formula  space group  functional  remark  result
V2O2(CN2)  P-3m1  r²SCAN  -  net magnetization 0.57 μB/atom
triclinic Ni2MnV3(PO4)6  P1  r2SCAN+U  -  hydrostatic pressure coefficient of the energy gap -11.8 meV/GPa; calculated band gap volume deformation potential 1.71 eV; calculated hydrostatic deformation potential of the lowest direct gap (dE/d ln V) 1.71 eV; logarithmic volume derivative of the magnetic moment 0.12; bulk modulus under hydrostatic loading 145 GPa
hexagonal CaRh6SiAs3  P-6m2  r²SCAN  -  elastic shear modulus 78.0 GPa; modulus of elasticity 206 GPa; Poisson ratio 0.32; ρ 9.06 g/cm^3; bulk modulus under hydrostatic loading 193 GPa; universal anisotropy index (5G_V/GR + KV/KR − 6) 0.13
tetragonal Zr4Zn  I4/m  r²SCAN  -  wavelength of the reflectance dip 390 nm; reflectance at the dip 53 %
monoclinic RbUO3Cl  P21/m  r²SCAN  -  44 component of the elastic stiffness tensor in Voigt notation 14.5 GPa; 55 component of the elastic stiffness tensor in Voigt notation 7.7 GPa; 66 component of the elastic stiffness tensor in Voigt notation 21.6 GPa; 15 component of the elastic stiffness tensor in Voigt notation -1.4 GPa; 25 component of the elastic stiffness tensor in Voigt notation 3.9 GPa; 35 component of the elastic stiffness tensor in Voigt notation 1.5 GPa
Ti3Si  I-4  r²SCAN  -  E_f -0.51 eV atom⁻¹
monoclinic CsCeAuS3  P21/m  r2SCAN+rVV10  -  mean Bader charge on cesium atoms 0.82 e; mean Bader charge on cerium atoms 1.94 e; mean Bader charge on gold atoms 0.06 e; mean Bader charge on sulfur atoms -0.94 e
monoclinic Nb2WSeS5  Cm  r2SCAN+rVV10  metallic, and in good metals electrons carry most of the heat  K/G 1.59; longitudinal wave velocity 4.12 km s⁻¹; shear-wave speed cs 2.41 km s⁻¹; average sound velocity 2.67 km s⁻¹; ΘD 296 K; minimum lattice thermal conductivity 0.69 W m-1 K-1